First-principles data

crystal & system & theory & remark & result \\
\hline
N on O's site near the interface of amorphous Al2O3 on β-Ga2O3(-201) & 3.3 Å into the β-Ga2O3 from interface 1 & HISS & one site in one model; includes a wider rearrangement of the stack; an unsure charge correction; the same calculation in HSE06 missed its lab check & (+5/+2) charge transition level above the VBM of β-Ga2O3 1.46 eV \\
interstitial H near the amorphous SiO2/β-Ga2O3(-201) interface & 0.1 Å into the β-Ga2O3 from interface 2, bonded to 1 O at charge +1, bonded to 1 Ga at charge -1 & HSE06 & one site in one model; a metastable level; the H stays a proton, with its electrons on the stack's own atoms; its depth differs with its charge; this method missed its lab check & (0/-1) charge transition level above the VBM of β-Ga2O3 2.83 eV; transition level below conduction band of β-Ga2O3 (0/-1) 1.36 eV; 0/-1 CTL referenced to the VBM of amorphous SiO2 3.19 eV; depth of the (0/-1) defect level below the conduction band edge of amorphous SiO2 4.28 eV \\